First-principles data

intermetallic TiTaRu2 in No. 123, (110) face, 6.5 Å thick film by rev-vdW-DF2 -> DOS within ~0.2 eV of E_F 0.797 states/eV per atom
ordered WSe0.25S1.75 in No. 8, neutral S vacancy (VS) (site 5 of 7), 24-atom host supercell, chemical potentials taken from the elemental phases by PBE (remark: doubtful: it includes the strain energy of another functional's geometry) -> formation energy 2.86 eV
Li2Sr6SbAsO12 in No. 148 by r2SCAN -> hole effective mass (harmonic mean over directions) 2.112 mₑ
ordered Si1.5Ge0.5C in No. 44, (100) face, 9.7 Å thick film by PBE -> ionization potential (IP) 5.23 eV
Si4GeC2Sn in No. 8 by PBE -> DOS within ~0.4 eV of E_F 0.123 states/eV per atom, energy of mixing ΔE_mix (reference states: Si4Ge3Sn and Si4C3Sn, both in space group P3m1) 105.3 meV/atom
Ru4Cu3Al3 in C2/m, (100) surface, 14.5 Å film by PBEsol -> γ_surf 1.55 J/m²
4H hexagonal metallic silver, (0001) face, 7.3 Å thick film by PBE -> average nearest-neighbor distance 2.917 Å, slab thickness d between the centres of the outermost atoms 4.787 Å, shortest interatomic distance 2.917 Å
Cu2SnBi in P-6m2, As substituting for Sn, 1 in 8 by PBE -> DOS within ~0.4 eV of E_F 0.394 states/eV per atom
magnesium silicon nitride in No. 156, (11-20) face, 7.8 Å thick film by SevenNet-0 (machine-learned potential) -> γ_surf 0.95 J/m²
TeSe8 in P1 by PBE -> conduction-band effective mass 0.22 mₑ
WMo3 in R-3m, (0001) surface, 4.6 Å film by PBE -> DOS within ~0.2 eV of E_F 0.708 states/eV per atom
tin triphosphide in No. 166, neutral Sn-on-P antisite defect (SnP), calculated in a cell of 32 atoms by PBE -> DOS within ~0.4 eV of E_F 0.219 states/eV per atom
OsO2 in P42/mnm, (100) surface, 6.7 Å film by MACE-MPA-0 (machine-learned potential) -> γ_surf 1.71 J/m²
ordered SrSe0.75S0.25 in No. 221 by SevenNet-l3i5+D3(BJ) (machine-learned potential) -> E_form -2.16 eV per atom
Ga2Al3P2As3 in No. 44 by PBE -> volume 22.5 Å^3/atom
AlB3N4 in Pm by PBEsol -> volume 7.5 Å^3/atom